We ran rVV10 on monoclinic La₃ScI₄Br₄ (Cm) and found that its formation energy from the elements is -1.79 eV/atom.

When RhCo4Al5 (P4/mmm) is calculated with r2SCAN, the formation energy from the elements is -0.66 eV/atom.

We ran optB88-vdW on monoclinic Cd₂Nb₂O₇ (C2/m) (remark: doubtful: it includes the strain energy of another functional's geometry) and found that its formation energy from the elements is -2.48 eV/atom.

We ran r2SCAN on hexagonal NiNbP₂ (P6₃/mmc) and found that its formation energy from the elements is -0.82 eV/atom.

We ran PBEsol on monoclinic InGaTe₃ (Cc) and found that its formation energy from the elements is -0.27 eV/atom.

When monoclinic TiGeTe₆ (C2/m) is calculated with HSE06+D3(BJ) (remark: doubtful: it includes the strain energy of another functional's geometry), the formation energy from the elements is -0.33 eV/atom.

When hexagonal Zr₂VCo₃ (P6₃/mmc) is calculated with HSE06 (remark: doubtful: it includes the strain energy of another functional's geometry), the formation energy from the elements is 0.01 eV/atom.

We ran LDA on trigonal Ba₃SrTa₂O₉ (P3̄m1) (remark: doubtful: it includes the strain energy of another functional's geometry) and found that its formation energy from the elements is -3.34 eV/atom.